Computed values

- Ba2AgZn4Ge3 [P-4m2, No. 115]: r²SCAN ratio of absorption cross-section to particle volume for a small sphere suspended in water at wavelengths of 400 to 700 nm 13 μm²/μm³, ratio of absorption cross-section to particle volume for a small sphere suspended in water at wavelengths of 700 to 1350 nm 5.7 μm²/μm³
- ZrPd2Si2 [Cmc21]: r²SCAN ratio of absorption cross-section to particle volume for a small sphere suspended in water at wavelengths of 400 to 700 nm 16 μm²/μm³, ratio of absorption cross-section to particle volume for a small sphere suspended in water at wavelengths of 700 to 1350 nm 5.5 μm²/μm³
- Ti4InC2S [P-6m2, No. 187]: r²SCAN ratio of absorption cross-section to particle volume for a small sphere suspended in water at wavelengths of 400 to 700 nm 15 μm²/μm³, ratio of absorption cross-section to particle volume for a small sphere suspended in water at wavelengths of 700 to 1350 nm 5.6 μm²/μm³
- CoNi2Pt [I4/mmm, No. 139]: r²SCAN ratio of absorption cross-section to particle volume for a small sphere suspended in water at wavelengths of 400 to 700 nm 11 μm²/μm³, ratio of absorption cross-section to particle volume for a small sphere suspended in water at wavelengths of 700 to 1350 nm 3.7 μm²/μm³
- Mg14AgGa [Amm2, No. 38]: r²SCAN ratio of absorption cross-section to particle volume for a small sphere suspended in water at wavelengths of 400 to 700 nm 4.9 μm²/μm³, ratio of absorption cross-section to particle volume for a small sphere suspended in water at wavelengths of 700 to 1350 nm 1.1 μm²/μm³
- TiNi4Cu [F-43m, No. 216]: r²SCAN ratio of absorption cross-section to particle volume for a small sphere suspended in water at wavelengths of 400 to 700 nm 13 μm²/μm³, ratio of absorption cross-section to particle volume for a small sphere suspended in water at wavelengths of 700 to 1350 nm 3.0 μm²/μm³
- Sc2Pd3Cu [P-3m1]: r²SCAN ratio of absorption cross-section to particle volume for a small sphere suspended in water at wavelengths of 400 to 700 nm 23 μm²/μm³, ratio of absorption cross-section to particle volume for a small sphere suspended in water at wavelengths of 700 to 1350 nm 7.7 μm²/μm³
- SmCd2 [P6/mmm, No. 191]: r²SCAN ratio of absorption cross-section to particle volume for a small sphere suspended in water at wavelengths of 400 to 700 nm 20 μm²/μm³, ratio of absorption cross-section to particle volume for a small sphere suspended in water at wavelengths of 700 to 1350 nm 6.4 μm²/μm³
- CaZn10Al2 [Fmmm, No. 69]: r²SCAN ratio of absorption cross-section to particle volume for a small sphere suspended in water at wavelengths of 400 to 700 nm 7.0 μm²/μm³, ratio of absorption cross-section to particle volume for a small sphere suspended in water at wavelengths of 700 to 1350 nm 2.3 μm²/μm³
- Ba4Sn2F [I4/mmm, No. 139]: r²SCAN ratio of absorption cross-section to particle volume for a small sphere suspended in water at wavelengths of 400 to 700 nm 20 μm²/μm³, ratio of absorption cross-section to particle volume for a small sphere suspended in water at wavelengths of 700 to 1350 nm 6.3 μm²/μm³
- BaPdGa4 [Pmma]: r²SCAN ratio of absorption cross-section to particle volume for a small sphere suspended in water at wavelengths of 400 to 700 nm 13 μm²/μm³, ratio of absorption cross-section to particle volume for a small sphere suspended in water at wavelengths of 700 to 1350 nm 5.1 μm²/μm³
- InSbSe4 [P2/m, No. 10]: r²SCAN+rVV10 ratio of absorption cross-section to particle volume for a small sphere suspended in water at wavelengths of 400 to 700 nm 6.3 μm²/μm³, ratio of absorption cross-section to particle volume for a small sphere suspended in water at wavelengths of 700 to 1350 nm 4.9 μm²/μm³
- Cu2SnS3 (dicopper tin trisulfide) [Cmc21, No. 36]: r²SCAN ratio of absorption cross-section to particle volume for a small sphere suspended in water at wavelengths of 400 to 700 nm 10 μm²/μm³, ratio of absorption cross-section to particle volume for a small sphere suspended in water at wavelengths of 700 to 1350 nm 3.7 μm²/μm³
- Ba2CaGa3Sn4 [P-4m2]: r²SCAN ratio of absorption cross-section to particle volume for a small sphere suspended in water at wavelengths of 400 to 700 nm 15 μm²/μm³, ratio of absorption cross-section to particle volume for a small sphere suspended in water at wavelengths of 700 to 1350 nm 6.2 μm²/μm³
- BaPtBi [P-6m2, No. 187]: r²SCAN+rVV10 ratio of absorption cross-section to particle volume for a small sphere suspended in water at wavelengths of 400 to 700 nm 22 μm²/μm³, ratio of absorption cross-section to particle volume for a small sphere suspended in water at wavelengths of 700 to 1350 nm 4.1 μm²/μm³
- Sc3Zr8 [C2/m, No. 12]: r²SCAN ratio of absorption cross-section to particle volume for a small sphere suspended in water at wavelengths of 400 to 700 nm 17 μm²/μm³, ratio of absorption cross-section to particle volume for a small sphere suspended in water at wavelengths of 700 to 1350 nm 4.7 μm²/μm³
- HfPdAl2 [P4/mmm, No. 123]: r²SCAN ratio of absorption cross-section to particle volume for a small sphere suspended in water at wavelengths of 400 to 700 nm 17 μm²/μm³, ratio of absorption cross-section to particle volume for a small sphere suspended in water at wavelengths of 700 to 1350 nm 5.0 μm²/μm³
- WRu7 [P-6m2, No. 187]: r²SCAN ratio of absorption cross-section to particle volume for a small sphere suspended in water at wavelengths of 400 to 700 nm 6.5 μm²/μm³, ratio of absorption cross-section to particle volume for a small sphere suspended in water at wavelengths of 700 to 1350 nm 2.7 μm²/μm³
- ScHfCu4 [F-43m, No. 216]: r²SCAN ratio of absorption cross-section to particle volume for a small sphere suspended in water at wavelengths of 400 to 700 nm 19 μm²/μm³, ratio of absorption cross-section to particle volume for a small sphere suspended in water at wavelengths of 700 to 1350 nm 6.2 μm²/μm³
- Sn4AsTe3 [P4/mmm]: r²SCAN+rVV10 ratio of absorption cross-section to particle volume for a small sphere suspended in water at wavelengths of 400 to 700 nm 8.2 μm²/μm³, ratio of absorption cross-section to particle volume for a small sphere suspended in water at wavelengths of 700 to 1350 nm 1.5 μm²/μm³
- La2ZrPd9 [P4/mmm, No. 123]: r²SCAN ratio of absorption cross-section to particle volume for a small sphere suspended in water at wavelengths of 400 to 700 nm 9.0 μm²/μm³, ratio of absorption cross-section to particle volume for a small sphere suspended in water at wavelengths of 700 to 1350 nm 2.9 μm²/μm³
- LaYNi4Sn2 [P-6m2, No. 187]: r²SCAN ratio of absorption cross-section to particle volume for a small sphere suspended in water at wavelengths of 400 to 700 nm 23 μm²/μm³, ratio of absorption cross-section to particle volume for a small sphere suspended in water at wavelengths of 700 to 1350 nm 8.5 μm²/μm³
- ScZr2Zn5 [I4/mmm, No. 139]: r²SCAN ratio of absorption cross-section to particle volume for a small sphere suspended in water at wavelengths of 400 to 700 nm 12 μm²/μm³, ratio of absorption cross-section to particle volume for a small sphere suspended in water at wavelengths of 700 to 1350 nm 5.6 μm²/μm³
- LaY3Ga4 [P4/mmm, No. 123]: r²SCAN ratio of absorption cross-section to particle volume for a small sphere suspended in water at wavelengths of 400 to 700 nm 13 μm²/μm³, ratio of absorption cross-section to particle volume for a small sphere suspended in water at wavelengths of 700 to 1350 nm 3.2 μm²/μm³